First-principles data

According to r²SCAN, GdTiTaO6 (gadolinium titanium tantalate) (No. 33) (remark: the magnetic order is undecided) has a maximum on-site magnetic moment of 6.88 μB, a volume magnetization μ_0M of 0.00 T and a FM stabilisation energy against the most favourable competing order of -1 meV per magnetic atom.
According to r²SCAN, CrIr3 (No. 139) has a maximum on-site magnetic moment of 2.47 μB, a volume magnetization μ_0M of 0.00 T, a magnitude of the spin polarisation of the Fermi-level density of states of 0.00 % and a FM stabilisation energy against the most favourable competing order of -84 meV per magnetic atom.
According to r²SCAN, K2NaRuO5 (P31) has a maximum on-site magnetic moment of 0.43 μB, a volume magnetization μ_0M of 0.00 T and a FM stabilisation energy against the most favourable competing order of -3 meV per magnetic atom.
At the r²SCAN level, TlCoFe2Te3 (No. 11) shows a maximum on-site magnetic moment of 2.87 μB, a volume magnetization μ_0M of 0.50 T, a magnitude of the spin polarisation of the Fermi-level density of states of 66 % and a FM stabilisation energy against the most favourable competing order of 10 meV per magnetic atom.
According to r²SCAN, CoTi2Ta3O12 (No. 35) has a maximum on-site magnetic moment of 2.52 μB, a volume magnetization μ_0M of 0.00 T and a FM stabilisation energy against the most favourable competing order of -2.9 meV per magnetic atom.
At the r²SCAN level, Ba2ScZr2N3 (P4/nmm) (remark: the magnetic order is undecided) shows a maximum on-site magnetic moment of 0.32 μB, a volume magnetization μ_0M of 0.03 T and a magnitude of the spin polarisation of the Fermi-level density of states of 13 %.
At the r²SCAN level, Co21Ga2B6 (No. 225) shows a maximum on-site magnetic moment of 2.09 μB, a volume magnetization μ_0M of 1.08 T, a magnitude of the spin polarisation of the Fermi-level density of states of 59 % and a FM stabilisation energy against the most favourable competing order of 26 meV per magnetic atom.
At the r²SCAN level, Co2BeSi (No. 225) shows a maximum on-site magnetic moment of 0.39 μB, a volume magnetization μ_0M of 0.00 T, a magnitude of the spin polarisation of the Fermi-level density of states of 0.00 % and a FM stabilisation energy against the most favourable competing order of -10 meV per magnetic atom.
According to HSEsol, SrLa12Sn2TcO24 (R-3) has a maximum on-site magnetic moment of 3.52 μB and a volume magnetization μ_0M of 0.09 T.
At the r2SCAN+U level, NiTi7V7O24(PO4) (No. 1) shows a maximum on-site magnetic moment of 1.68 μB, a volume magnetization μ_0M of 0.00 T and a FM stabilisation energy against the most favourable competing order of -2 meV per magnetic atom.
At the HSE06 level, SrLa2Co2ThO8 (No. 123) shows a maximum on-site magnetic moment of 2.51 μB, a volume magnetization μ_0M of 0.00 T and a FM stabilisation energy against the most favourable competing order of -95 meV per magnetic atom.
At the r²SCAN level, MnAl31O47F (P1) (remark: the magnetic order is undecided) shows a maximum on-site magnetic moment of 4.01 μB.
Measurements on Fe3Co (phase not stated) find a saturation magnetisation of 2.504 T (298 K). According to r²SCAN, Fe3Co (No. 123) has a maximum on-site magnetic moment of 2.90 μB, a volume magnetization μ_0M of 2.50 T, a magnitude of the spin polarisation of the Fermi-level density of states of 22 % and a FM stabilisation energy against the most favourable competing order of 324.3 meV per magnetic atom.
According to r²SCAN, ScZrPd (P4/nmm) (remark: the magnetic order is undecided) has a maximum on-site magnetic moment of 0.39 μB, a volume magnetization μ_0M of 0.14 T, a magnitude of the spin polarisation of the Fermi-level density of states of 16 % and a FM stabilisation energy against the most favourable competing order of 2 meV per magnetic atom.
At the r2SCAN+U level, MnTi2O6 (No. 70) shows a maximum on-site magnetic moment of 2.58 μB, a volume magnetization μ_0M of 0.00 T and a FM stabilisation energy against the most favourable competing order of -4 meV per magnetic atom.
According to r²SCAN, KCo2S2 (No. 139) (remark: the magnetic order is undecided) has a maximum on-site magnetic moment of 2.20 μB, a volume magnetization μ_0M of 0.00 T, a magnitude of the spin polarisation of the Fermi-level density of states of 0.00 % and a FM stabilisation energy against the most favourable competing order of -1 meV per magnetic atom.
At the r²SCAN level, Mg7Ni3O10 (No. 43) shows a maximum on-site magnetic moment of 1.60 μB, a volume magnetization μ_0M of 0.12 T and a FM stabilisation energy against the most favourable competing order of -43 meV per magnetic atom.
At the r²SCAN level, Cd2Cr3IrS8 (No. 212) shows a maximum on-site magnetic moment of 2.79 μB, a volume magnetization μ_0M of 0.39 T and a FM stabilisation energy against the most favourable competing order of 3 meV per magnetic atom.
At the r2SCAN+U level, Ti7V8BO28 (No. 1) (remark: the magnetic order is undecided) shows a maximum on-site magnetic moment of 1.53 μB, a volume magnetization μ_0M of 0.16 T and a FM stabilisation energy against the most favourable competing order of -7 meV per magnetic atom.
At the r2SCAN+U level, NiMnF4 (No. 14) shows a maximum on-site magnetic moment of 4.25 μB, a volume magnetization μ_0M of 0.53 T and a FM stabilisation energy against the most favourable competing order of -17 meV per magnetic atom.
At the r2SCAN+U level, Ca8AlV3O16 (No. 2) (remark: the magnetic order is undecided) shows a maximum on-site magnetic moment of 0.76 μB, a volume magnetization μ_0M of 0.07 T and a FM stabilisation energy against the most favourable competing order of 0.0 meV per magnetic atom.
At the r2SCANh level, BaLaCuTiO6 (P4/mmm) shows a maximum on-site magnetic moment of 0.87 μB and a volume magnetization μ_0M of 0.00 T.
According to r²SCAN, V3W13SnBi (No. 107) has a maximum on-site magnetic moment of 1.28 μB, a volume magnetization μ_0M of 0.00 T, a magnitude of the spin polarisation of the Fermi-level density of states of 0.00 % and a FM stabilisation energy against the most favourable competing order of -14.3 meV per magnetic atom.
At the r2SCAN+U level, KLiNi6Sb2O12 (C2/m) (remark: the magnetic order is undecided) shows a maximum on-site magnetic moment of 1.67 μB, a volume magnetization μ_0M of 0.17 T and a FM stabilisation energy against the most favourable competing order of -36 meV per magnetic atom.